We ran r²SCAN on CaAl2Si2-type BaMg2As2 [P-3m1] and found that its shear elastic modulus is 37 GPa and its Young's modulus is 88 GPa.
We ran r²SCAN on Heusler Co2FeGe [Fm-3m] and found that its shear elastic modulus is 102 GPa and its Young's modulus is 265 GPa.
When MoAl31Bi16Sb16 [C2] is calculated with r²SCAN+rVV10, the shear elastic modulus is 26 GPa and the Young's modulus is 66 GPa.
When AlSiY [Cmcm] is calculated with r²SCAN, the shear elastic modulus is 69 GPa and the Young's modulus is 166 GPa.
We ran r²SCAN on Chevrel phase InMo₆Se₈ [R-3] and found that its shear elastic modulus is 16 GPa and its Young's modulus is 42 GPa.
We ran r²SCAN on Ag₈F₄₈OsV₇ [R-3] and found that its shear elastic modulus is 8 GPa and its Young's modulus is 20 GPa.
When Ca₂GaPd₂ [C2/c] is calculated with r²SCAN, the shear elastic modulus is 30 GPa and the Young's modulus is 78 GPa.
We ran r²SCAN on BiCo₁₆Ge₈Ti₇ [Fm-3m] and found that its shear elastic modulus is 81 GPa and its Young's modulus is 211 GPa.
We ran r²SCAN+rVV10 on Al₂BNi₆ [Fm-3m] and found that its shear elastic modulus is 68 GPa and its Young's modulus is 183 GPa.
When Au₄Li₃Pd [P4/mmm] is calculated with r²SCAN, the shear elastic modulus is 25 GPa and the Young's modulus is 68 GPa.
We ran r²SCAN on Ba₂MoO₄ [I4/mmm] and found that its shear elastic modulus is 59 GPa and its Young's modulus is 154 GPa.
We ran r²SCAN on AlFeO₄ [P2₁/c] and found that its shear elastic modulus is 128 GPa and its Young's modulus is 322 GPa.